LDA (VWN) predicts that an ultrathin sheet of monoclinic SnGeSSe (No. 11) (2L) has a calculated band-gap energy of 0.9 eV.

DFT (PBEsol) predicts that a monoclinic BiSnIn3(110) slab (No. 12) (8.3 Å slab) has a surface energy σ of 0.4 J/m^2.

MACE-MPA-0 (machine-learned potential) gives monoclinic NbTa3In4O16 (No. 5) a G_VRH of 63.07 GPa, a Hill-averaged Young's modulus of 166.6 GPa, a highest phonon frequency at q = 0 for the cell used in the calculation of 797.4 cm⁻¹, a mixing energy relative to InTaO4 and InNbO4 in the C2 structure of -0.338 meV atom⁻¹, a ν (Hill average) of 0.321 and a longitudinal wave speed cL in a polycrystal of 5.663 km/s.

r2SCAN meta-GGA predicts that a monoclinic BaH4O2Br2(001) slab (No. 15) (3.8 Å slab) has a surface energy σ of 0.2 J/m^2.

HSE06 hybrid DFT gives the Ga_{Ge} defect in monoclinic Sn2GeSi2 (No. 12) (1/6 substitution) an energy of substitution of 0.2 eV.

r2SCAN+SOC gives the neutral v_{Ti} defect (next to 2 Ge, 8 Si and 4 Ti) in monoclinic VTi3GeSi7 (No. 3) (supercell size: 36 atoms, reference: pure elements) (remark: doubtful: it includes the strain energy of another functional's geometry) an E_f of 3.9 eV.

DFT-LDA predicts that a tetragonal AlIn4PAs4(100) slab (No. 119) (6.3 Å slab) has a CBM depth below vacuum of 4.9 eV.

HSE06 hybrid DFT gives the neutral F_{i} defect in monoclinic Y2SiMoO8 (No. 5) (supercell size: 24 atoms) (remark: doubtful: a hybrid seldom loses a moment, so this one has probably kept a false state from its start) a calculated largest Eg near the Fermi energy of 3.374 eV, a calculated energy gap between occupied and unoccupied states of 0.000 eV, a net spin magnetic moment per cell of 0.000 μB and a largest local spin magnetic moment μ_spin of 0.005 μB.

MS0 predicts that Yb substituting for Lu in zircon-type LuVO4 (I41/amd) (1 in 6) (remark: 4f moments left out) has a net spin magnetic moment per cell of 0.000 μB and a largest local spin magnetic moment μ_spin of 0.000 μB.

N12 gives orthorhombic Ag6Cu2Pd (No. 71) a cell volume per atom of 16 Å3/atom.

LDA+SOC predicts that the (010) surface of Ti5Ge (Cmmm) (19.1 Å film) has an electronic DOS in a window of about ±0.2 eV centered on the Fermi energy of 1.440 states/eV per atom.

r2SCAN meta-GGA gives an orthorhombic CuTi5(100) slab (No. 65) (6.0 Å slab) an average nearest-neighbor distance ⟨dNN⟩ of 2.692 Å, a separation of the film's two opposite outermost atomic planes of 4.423 Å and a minimum nearest-neighbour distance of 2.620 Å.